Simulation summary

DFT-r2SCAN gives GaZn₂AgS₄ (space group I4̄2m) an in-plane electron effective mass m*ab of 0.20 m₀ and an electron m* (∥ c) of 0.20 m₀.